1. thallium metaniobate (TlNbO3) in P4mm: DFT (PBEsol) compression modulus 58 GPa
2. K3HgInTeS3 in P21/c: HSE06 hybrid DFT calculated minimum direct band gap 2.39 eV, calculated SOC-corrected band gap 2.23 eV
3. Be7H4Te5 in P1: G0W0 with spin-orbit coupling calculated electronic band gap 3.2 eV
4. silver aluminum disulfide (AgAlS2) in Pna21: HSE06 hybrid DFT formation energy from the elements -0.9 eV per atom
5. BeSiN2 in P212121: HSE06 hybrid DFT calculated electronic band gap 7.0 eV
6. CsNaTeOF6 in Cmc21: r2SCAN meta-GGA atomic volume 17 Å^3/atom
7. Cu2SiTe2Se in Cc: HSE06 hybrid DFT calculated electronic band gap 0.8 eV
8. RbTaWO6 in Pnma, (011) slab: r2SCAN meta-GGA IP 7.3 eV
9. Ca7Ag24BeF48 in Cm: HSE06 hybrid DFT calculated minimum direct band gap 0.33 eV
10. SrCa3Cd2O6 in C2/m: r2SCAN meta-GGA formation energy from the elements -2.5 eV per atom
11. eta8-Cu5Sn4: r2SCAN meta-GGA atomic volume 17 Å^3/atom
12. Rb2Ti2O5 in C2/m: r²SCAN+U theoretical density 3.84 g/cm3